| formula | space group | case | method | remark | energy of substitution [eV] |
|---|---|---|---|---|---|
| Mg4Zn4S5Te3 | P3m1 | Br_{S} center (site 3 of 5), sublattice concentration 1/15 | SevenNet-0+D3(BJ) (machine-learned potential) | - | 0.20 |
| Chevrel-phase Mo3Te4 | - | Bi_{Mo} center, sublattice concentration 1/12 | DFT-LDA | doubtful: it includes the strain energy of another functional's geometry | 2.87 |
| Zr2N2Se | P63/mmc | P substituting for N, 1 in 16 | GGA-PBEsol | - | 3.88 |
| PdIn | Pm-3m | Sb_{In} center, sublattice concentration 1/16 | MACE-MPA-0 (machine-learned potential) | - | 0.61 |
| CsKZnSn | Amm2 | Na_{K} center, sublattice concentration 1/8 | GGA-PBEsol | - | 0.25 |
| Cd2HgZnS4 | P-4m2 | Te_{S} center (next to 2 Cd and 2 Hg), sublattice concentration 1/16 | PET-OMat-S (machine-learned potential) | - | 0.49 |
| Fe3Ge | Pm-3m | Mn_{Ge} center, sublattice concentration 1/8 | r2SCAN meta-GGA | doubtful: the run may have ended in a false, metastable or unconverged electronic or spin state | 1.04 |
| hexagonal perovskite Ba5Nb4O15 | - | Pd_{Nb} center (3-fold site), sublattice concentration 1/4 | MACE-MPA-0 (machine-learned potential) | - | 9.42 |